formula & space group & system & method & remark & ΔE_sub [eV] \\
\hline
W2TiSiC4 & P3m1 & N incorporated on the C sublattice (next to 4 W), 1 out of 16 & r2SCAN+rVV10 & doubtful: it includes the strain energy of another functional's geometry & -1.30 \\
Ti6Pt7Al16 & Fm-3m & Hf incorporated on the Ti sublattice, 1 out of 6 & rMS-RPBEl & doubtful: it includes the strain energy of another functional's geometry & -0.29 \\